DFT results

crystal	symmetry	case	method	remark	result
MoLa2N4(0 1 1) slab	P2_1/c	outermost layer N, subsurface N and LaN	r2SCAN	-	perpendicular relaxation of the outermost nitrogen atoms away from the slab's central plane -0.18 Å
Cu2As	P4/nmm	(100) surface, ending in half a plane of Cu2As over Cu2As	r2SCAN	-	perpendicular relaxation of the outermost arsenic atoms away from the slab's central plane -0.04 Å
CoCaBaN2(0 0 1) slab	C2/m	outermost layer Ba, subsurface N	r2SCAN	The ionisation energy lies outside the usual range, so it may be wrong	perpendicular relaxation of the outermost barium atoms away from the slab's central plane -0.03 Å
Nb3TiS6(0001) slab	P6_322	outermost layer half a layer of Ti, subsurface 3 S	r2SCAN	-	perpendicular relaxation of the outermost titanium atoms away from the slab's central plane -0.21 Å